Computed values

compound	system	theory	remark	core-level Zn 2p binding-energy shift (relative to its element's mean in the defect-free film) [eV]
amorphous InGaZnO4	Zn atom (with a share of the trapped electrons; neighbours O at 1.91, 2.04 and 2.12 Å; nearest metal In at 2.48 Å; 2.24 Å from the defect) at interstitial H (charge -1; as a hydroxyl; nearest metals Zn at 2.2 Å, Zn at 2.4 Å, In at 2.8 Å, Ga at 2.9 Å and Zn at 3.1 Å)	HSE06 ΔSCF on r²SCAN geometries	not checked against measurements; a learned potential made the glass; metals trap two of the electrons, and in HSE06 such forms are almost never as stable as charge +1; includes a lasting rearrangement of the glass; without the cell's charged background, about 0.2 eV higher per unit of positive charge	-0.05